Ca3Pt (Cmcm), species: H2O O2; r²SCAN; −ΔE_rxn for H2O uptake 5.95 eV per molecule; H2O mass uptake (step 1) 1.4 %; −ΔE_rxn for O2 uptake 12.87 eV per molecule; O2 mass uptake (step 1) 2.5 %